Calculated properties

Crystal & Space group & Method & Remark & Result \\
\hline
Zr2AuAl2 & P4/mbm & PET-OMat-S (machine-learned potential) & - & arithmetic mean of the Voigt and Reuss shear moduli 77.34 GPa; E_Hill 188.0 GPa; elastic constant C11 201.8 GPa; elastic constant C12 77.20 GPa; elastic constant C13 66.94 GPa; elastic constant C33 170.4 GPa \\
RaMg2TeS2 & Immm & DFT-PBEsol & - & arithmetic mean of the Voigt and Reuss shear moduli 22.95 GPa; E_Hill 59.25 GPa; Hill-averaged Poisson ratio 0.291; longitudinal wave speed cL in a polycrystal 3.994 km/s; polycrystalline transverse sound velocity 2.168 km/s \\
CaHfSi2O7 & C2 & SevenNet-0+D3(BJ) (machine-learned potential) & - & arithmetic mean of the Voigt and Reuss shear moduli 60.44 GPa; E_Hill 158.0 GPa; Hill-averaged Poisson ratio 0.307; longitudinal wave speed cL in a polycrystal 6.785 km/s; polycrystalline transverse sound velocity 3.580 km/s; elastic Debye temperature θD 515.1 K \\
MgAsPN4 & Cc & PET-MAD-S 1.6 (machine-learned potential) & - & arithmetic mean of the Voigt and Reuss shear moduli 61.14 GPa; E_Hill 151.9 GPa; Hill-averaged Poisson ratio 0.242; longitudinal wave speed cL in a polycrystal 7.121 km/s; polycrystalline transverse sound velocity 4.152 km/s; elastic Debye temperature θD 591.5 K \\
MnPt4 & I4/m & SevenNet-l3i5 (machine-learned potential) & not the ground state & arithmetic mean of the Voigt and Reuss shear moduli 72.95 GPa; E_Hill 196.4 GPa; elastic constant C11 310.0 GPa; elastic constant C12 153.7 GPa; elastic constant C13 183.5 GPa; elastic constant C33 257.9 GPa \\
Sc2AlGa & Fm-3m & PET-OMat-S (machine-learned potential) & - & arithmetic mean of the Voigt and Reuss shear moduli 32.79 GPa; E_Hill 86.02 GPa; elastic constant C11 85.38 GPa; elastic constant C12 71.52 GPa; elastic constant C44 79.16 GPa; Hill-averaged Poisson ratio 0.312 \\
NaLiCdI4 & P2/m & DFT-PBEsol & - & arithmetic mean of the Voigt and Reuss shear moduli 8.83 GPa; E_Hill 22.07 GPa; maximum zone-centre phonon frequency ω_max of the modelled cell 231.1 1/cm; energy relative to the composition-weighted average of Na2CdI4 and Li2CdI4 in their Cmmm forms -0.941 meV per atom; Hill-averaged Poisson ratio 0.249; longitudinal wave speed cL in a polycrystal 2.373 km/s \\
Ba2CaO3 & Immm & DFT-PBEsol & - & arithmetic mean of the Voigt and Reuss shear moduli 42.70 GPa; E_Hill 109.2 GPa; Hill-averaged Poisson ratio 0.278; longitudinal wave speed cL in a polycrystal 5.021 km/s; polycrystalline transverse sound velocity 2.784 km/s \\
AuAgCl6 & P312 & DFT-PBEsol & - & arithmetic mean of the Voigt and Reuss shear moduli 10.77 GPa; E_Hill 29.16 GPa; elastic constant C11 45.79 GPa; elastic constant C12 23.12 GPa; elastic constant C13 26.78 GPa; elastic constant C33 57.97 GPa \\
SrBe2P2 & I4/mmm & PET-OMat-S (machine-learned potential) & - & arithmetic mean of the Voigt and Reuss shear moduli 33.47 GPa; E_Hill 85.73 GPa; elastic constant C11 159.0 GPa; elastic constant C12 15.59 GPa; elastic constant C13 33.02 GPa; elastic constant C33 108.8 GPa \\
SrPbS2O8 & P-3m1 & MACE-MPA-0 (machine-learned potential) & - & arithmetic mean of the Voigt and Reuss shear moduli 11.78 GPa; E_Hill 32.40 GPa; elastic constant C11 67.35 GPa; elastic constant C12 34.26 GPa; elastic constant C13 28.16 GPa; elastic constant C33 75.22 GPa \\
Sc2CF2 & P-3m1 & PET-MAD-S 1.6 (machine-learned potential) & - & arithmetic mean of the Voigt and Reuss shear moduli 46.79 GPa; E_Hill 109.6 GPa; elastic constant C11 245.3 GPa; elastic constant C12 53.88 GPa; elastic constant C13 29.86 GPa; elastic constant C33 28.28 GPa \\
AgHg2AlSe2S2 & Cm & DFT-PBEsol & - & arithmetic mean of the Voigt and Reuss shear moduli 13.30 GPa; E_Hill 36.39 GPa; Hill-averaged Poisson ratio 0.368; longitudinal wave speed cL in a polycrystal 3.149 km/s; polycrystalline transverse sound velocity 1.439 km/s; elastic Debye temperature θD 166.3 K \\
V2Ni3Pd & Pmm2 & SevenNet-0 (machine-learned potential) & - & arithmetic mean of the Voigt and Reuss shear moduli 53.09 GPa; E_Hill 146.4 GPa; maximum zone-centre phonon frequency ω_max of the modelled cell 254.3 1/cm; Hill-averaged Poisson ratio 0.379; longitudinal wave speed cL in a polycrystal 5.569 km/s; polycrystalline transverse sound velocity 2.460 km/s \\
BSi2P & I-42d & DFT-PBEsol & - & arithmetic mean of the Voigt and Reuss shear moduli 96.22 GPa; E_Hill 229.2 GPa; elastic constant C11 221.3 GPa; elastic constant C12 75.61 GPa; elastic constant C13 74.74 GPa \\
NiIr5 & P-6m2 & PET-OMat-S (machine-learned potential) & - & arithmetic mean of the Voigt and Reuss shear moduli 119.0 GPa; E_Hill 316.6 GPa; elastic constant C11 530.7 GPa; elastic constant C12 208.0 GPa; elastic constant C13 201.5 GPa; elastic constant C33 511.6 GPa \\
Cd2Hg2ZnS5 & R3m & DFT-PBEsol & - & arithmetic mean of the Voigt and Reuss shear moduli 18.43 GPa; E_Hill 50.36 GPa; elastic constant C11 90.27 GPa; elastic constant C12 48.53 GPa; elastic constant C13 45.83 GPa \\
CrB-type YGe & - & PET-OMAD-S (machine-learned potential) & - & arithmetic mean of the Voigt and Reuss shear moduli 53.32 GPa; E_Hill 131.0 GPa; Hill-averaged Poisson ratio 0.229; longitudinal wave speed cL in a polycrystal 4.991 km/s; polycrystalline transverse sound velocity 2.960 km/s; elastic Debye temperature θD 348.1 K \\
Ca2Hg2SiGe & P-6m2 & PET-OMAD-S (machine-learned potential) & - & arithmetic mean of the Voigt and Reuss shear moduli 31.82 GPa; E_Hill 79.05 GPa; elastic constant C11 132.9 GPa; elastic constant C12 45.71 GPa; elastic constant C13 29.68 GPa; elastic constant C33 48.33 GPa \\
RbLiMg3O4 & Cm & DFT-PBEsol & - & arithmetic mean of the Voigt and Reuss shear moduli 46.01 GPa; E_Hill 115.7 GPa; Hill-averaged Poisson ratio 0.257; longitudinal wave speed cL in a polycrystal 6.485 km/s; polycrystalline transverse sound velocity 3.709 km/s \\
Na2MnSnS4 & I-4 & DFT (r2SCAN) & - & arithmetic mean of the Voigt and Reuss shear moduli 8.75 GPa; E_Hill 23.88 GPa; maximum zone-centre phonon frequency ω_max of the modelled cell 359.1 1/cm; largest local spin magnetic moment μ_spin 4.328 μ_B; Hill-averaged Poisson ratio 0.364; longitudinal wave speed cL in a polycrystal 3.799 km/s \\
Ta3NbV2N6 & P-6 & PET-OMAD-S (machine-learned potential) & - & arithmetic mean of the Voigt and Reuss shear moduli 164.4 GPa; E_Hill 414.5 GPa; elastic constant C11 475.1 GPa; elastic constant C12 224.4 GPa; elastic constant C13 143.9 GPa; elastic constant C33 621.9 GPa \\
K2NiCl4 & P4/mmm & DFT (r2SCAN) & - & arithmetic mean of the Voigt and Reuss shear moduli 9.86 GPa; E_Hill 24.57 GPa; elastic constant C11 35.26 GPa; elastic constant C12 4.09 GPa; elastic constant C13 9.59 GPa; elastic constant C33 28.42 GPa \\
NiCd2Zn3O6 & R3 & PET-OMat-S (machine-learned potential) & - & arithmetic mean of the Voigt and Reuss shear moduli 23.64 GPa; E_Hill 66.12 GPa; elastic constant C11 147.7 GPa; elastic constant C12 83.93 GPa; elastic constant C13 84.32 GPa; elastic constant C33 178.8 GPa \\